{"compound": "Ag2HgSnTe2Se2", "space_group": "C2, No. 5", "system": "(001) slab, outermost layer a half-occupied layer of Hg, subsurface Te, from the bulk band edges", "method": "r2SCAN+rVV10", "CBM depth below vacuum [eV]": 5.01}
{"compound": "Hf2Au", "space_group": "I4/mmm", "system": "(001) surface, ending in half a plane of Au over Hf", "method": "r²SCAN", "isotropic part of the surface stress tensor (positive for tension) [N/m]": 2.2}